First-principles data

Crystal & Symmetry & System & Method & Remark & net spin moment [μ_B/atom] \\
\hline
MnRu$_2$Co$_3$ & C2/m, no. 12 & same cell size and shape as MnFe$_2$Co$_3$ & PBEsol & - & 1.06 \\
Cr$_3$Au$_5$ & Cmmm, no. 65 & ε$_{biax}$ = +3% in the (001) plane & PBEsol & not the ground state & 1.52 \\
ReCo$_3$ & P6$_3$/mmc, no. 194 & - & LDA+SOC & - & 0.00 \\
Fe$_5$PtPdNi$_3$ & Amm2, no. 38 & - & HSE12s & - & 1.91 \\